Computed values

[PBEsol on r²SCAN+rVV10 geometries] P4mm KNbO₃(001) ferroelectric capacitor with SrO-terminated SrMoO₃(001) top and bottom electrodes in short circuit, 17 cation planes thick, ending in NbO2, cubic perovskite SrMoO3 strained to fit the film, started as one domain, polarity named as it started (remark: the same calculation in HSE06 missed its lab check; the film split into two opposed domains, so its polarization and field are only means; sensitive to the k-mesh; carriers spilled into the film in r2SCAN+rVV10, so barriers and fields reflect a pinned band edge, not the interface; rough, as the potential in the film isn't linear): electron injection barrier at the electrode from which the polarization points away = -0.41 eV, φBn at the interface where P points from the film into the electrode = -0.41 eV, p-type Schottky barrier with polarisation pointing away from the interface = 1.93 eV, hole barrier Φh at the interface with positive bound polarization charge = 1.94 eV
[transition-state theory with Eckart tunneling on ωB97M-V//ωB97X-D3(BJ)] silylation reaction SiH₂Cl₂ + Ir(acac)(cod) → Hacac + Ir(SiHCl₂)(cod) in the gas phase, Hacac: acetylacetone (enol), acac: acetylacetonate, cod: 1,5-cyclooctadiene (remark: not checked against measurements): decadic logarithm of the fraction of reactive collisions in the infinite-pressure limit at 100 °C = -12.9, decadic logarithm of the fraction of reactive collisions in the infinite-pressure limit at 200 °C = -10.4, decadic logarithm of the fraction of reactive collisions in the infinite-pressure limit at 300 °C = -9.5, decadic logarithm of the fraction of reactive collisions in the infinite-pressure limit at 400 °C = -8.9
[r²SCAN+rVV10//rev-vdW-DF2] transfer of one hydrogen atom from SiH₂I₂* to the surface, leaving SiHI₂*, on CoSi(100) (Co/Si-terminated, 3.4 preadsorbed CH₂CHCH₂/nm²), surface cell area 1.17 nm² (remark: the same calculation in rev-vdW-DF2 missed its lab check on clean surfaces' barriers; the layer rearranges into a higher form than its reference, and a lower one may exist; it may split as it lands; the slab's lower magnetic state isn't used): Ea from the adsorbed reactant = 0.09 eV
[binary-encounter-Bethe (BEB) theory on G0W0 levels//ωB97X-D3(BJ)] gaseous GaCl3(OH2), name: aquatrichlorogallium (remark: this method missed its lab check): maximum total electron-impact ionization cross section = 14.9 Å²
[r²SCAN+rVV10] Al₂SiO₅ with an amorphous structure, reaction Al-O + HCl → Al-Cl + H-O of one molecule with one Al-O bond, at one 1.7 Å bond picked for a low transition state and for a low product, with the attacked Al bonded to 4 O, and the leaving O to 2 Al at an angle of 126° to the bond, in the product (remark: a learned potential made the glass; other bonds change too; the molecule falls apart with no barrier; the attacked bond doesn't fully break): Bader charge on Al at the site of attack = 2.50 e, partial charge (Bader) on the leaving O = -1.52 e, net atomic charge of the molecule's Cl from Bader analysis = -0.83 e, atoms-in-molecules (AIM) net charge of the transferred hydrogen = 0.67 e
[r²SCAN ΔSCF on r²SCAN+rVV10 geometries] bare (001) surface of C54-TiSi₂, C atom (bonded to H, O and 2 C; one of 4 alike) of intact adsorbed Ti(OiPr)4, coverage 0.64 × 10¹⁴ cm⁻² (remark: its lab check passed, but had no case like this; the thin slab distorts; the surface is metastable, as it has a lower form): C 1s binding energy (referenced to the Fermi level, calibrated to one measured line) = 286.43 eV
[DFT (r2SCAN)] amorphous In-Ga oxide (In:Ga = 3:1), O atom (bonded to 3 In and 1 Ga; 2.65 Å from the defect) at interstitial H (charge -1; as a hydroxyl; nearest metals In at 2.4 Å, In at 2.6 Å, In at 2.8 Å, In at 2.8 Å and In at 3.5 Å) (remark: not checked against measurements; a learned potential made the glass; it may ionize in a larger cell; metals trap two of the electrons, and in HSE06 such forms are almost never as stable as charge +1; includes a lasting rearrangement of the glass; without the cell's charged background, about 0.2 eV higher per unit of positive charge; with the core hole its sign may differ): initial-state O 1s core-level binding energy shift relative to the O average in the defect-free film = -0.12 eV, initial-state chemical shift of the O 1s XPS binding energy from the same atom's defect-free value = -0.09 eV
[rev-vdW-DF2] H₂_ad on the Si termination of tetragonal WSi₂(112) already bearing O adatoms at an areal density of 12.1 nm⁻², surface cell area 1.24 nm² (remark: this method missed its lab check on clean surfaces; the surface itself rearranges; may include a further rebuilding of the surface): energy of adsorption (negative = exothermic) = -0.10 eV, adsorption energy relative to that on the clean surface (positive = destabilized) = -0.03 eV
[DFT (r2SCAN)] amorphous Ga2O3, Ga atom (neighbours O at 1.85, 1.89, 1.90, 1.91 and 2.12 Å; nearest metal Ga at 2.85 Å; 4.37 Å from the defect) at an O vacancy holding one H (charge 0; as H on metal; the missing O was bonded to 3 Ga; nearest metals Ga at 1.5 Å, Ga at 1.7 Å, Ga at 2.7 Å, Ga at 2.8 Å and Ga at 3.4 Å) (remark: not checked against measurements; a learned potential made the glass; this method's Ga and In couplings were 30 to 70% too small in two measured radicals; the isotropic part lacks core polarization; this form is never the stable one in HSE06): ⁶⁹Ga isotropic hyperfine coupling constant = 67.2 MHz, principal ⁶⁹Ga hyperfine coupling constant of smallest magnitude = 64.5 MHz, ⁶⁹Ga hyperfine principal value (intermediate in magnitude) = 64.8 MHz, ⁶⁹Ga hyperfine coupling Azz (largest-magnitude principal value) = 72.4 MHz
[DD-r²SCAN] monoclinic zirconium(IV) oxide, Cl_O-Fᵢ complex, ground-state structure at each charge state q (remark: not checked against measurements): (2+/0) defect level above the top of the valence band = 1.72 eV, rate of change with pressure of ET − EV for the (+2/0) level = -34 meV/GPa, pressure coefficient of EC − ε(+2/0) = 36 meV/GPa
[DFT (LDA)] layered hexagonal phase of GaN containing magnesium at 16.7% and tantalum at 8.33% of the cation sites, constrained to stay flat, stress-free, Ga₃₆Mg₈Ta₄N₄₈ SQS supercell, one configuration (remark: not checked against measurements): a lattice parameter = 3.362 angstrom, c-axis length = 4.508 angstrom
[DFT (PBEsol)] β-Si₃N₄(0001) (NH₂: 6.0 nm⁻², NH: 6.0 nm⁻²), band of the twist of NH2 bonded to Ru and Si (mixed with the wag of NH2 bonded to Ru and Si; one mode per cell) at the reacting site after the step Ru(chd)(CO)3 → Ru(chd)(CO)2* + CO (chd = 1,3-cyclohexadiene), cell area 1.5 nm² (remark: not checked against measurements; the product may have lower forms): infrared intensity I⊥ (per cell, field perpendicular to the surface plane) = 25 km/mol
[hybrid DFT (HSE06)] cubic dysprosium sesquioxide in Ia3̄, point defect Feᵢ (remark: a lower state may be missing; less sure for a partly filled d or f shell; the host's gap may be too narrow; this method missed its lab check): (3+/2+) defect level above the top of the valence band = 1.72 eV, (3+/2+) defect level below the bottom of the conduction band = 3.74 eV, (2+/+) defect level above the top of the valence band = 3.04 eV, (2+/+) defect level below the bottom of the conduction band = 2.42 eV, (+/0) defect level above the top of the valence band = 4.88 eV, (+/0) defect level below the bottom of the conduction band = 0.58 eV
[r²SCAN+rVV10] SiO₂(101) (α-cristobalite, 4.9 single silanols/nm²), reaction O-TaCl2(OH)2* + H2O → O-TaCl(OH)3* + HCl (co-reactant's ligand exchange; following O-H* + TaCl5 → O-TaCl4* + HCl and then O-TaCl4* + H2O → O-TaCl3(OH)* + HCl and then O-TaCl3(OH)* + H2O → O-TaCl2(OH)2* + HCl; the grafted Ta is bonded to one O and one OH of the surface), 1.63 nm² supercell (remark: the saddle may be that of another motion): TS bond length of the new H-Cl bond = 1.37 angstrom, TS bond length of the new Ta-O bond = 1.97 angstrom, saddle-point distance R(O···H) of the bond broken in the reaction = 1.52 angstrom, saddle-point distance R(Ta···Cl) of the bond broken in the reaction = 4.25 angstrom
[DFT (r2SCAN)] wurtzite aluminium nitride in P6₃mc, V_Al-V_N complex, μ_tot(q = +3) = 1 μB, μ_tot(q = +2) = 0 μB, q = +2 in a metastable atomic configuration (remark: the spin is unsure; may be a broken-symmetry spin state; one charge would lose its carrier to a band; such values missed their lab check): 0 K emission peak width (FWHM) for capture of a CBM electron by the +3 charge state = 0.46 eV
[r²SCAN+rVV10] CaMgSi₂O₆ with an amorphous structure, reaction Ca-O + NH3 → Ca-NH2 + H-O of one molecule with one Ca-O bond, typical Ca–O bond of 2.36 Å, with 6 O around the attacked Ca and 1 Si, 1 Mg and 1 Ca on the leaving O, at angles of 104° and 129° to the bond (remark: barely checked against measurements; a learned potential made the glass; other bonds change too; probably about 0.2 eV too low, to judge by coupled cluster on molecules; the search is unsure in glasses with a metal; includes the molecule's move from another atom, where it may react more easily; the attacked bond doesn't fully break): transition-state energy above the molecule's lowest state beside the bond = 2.42 eV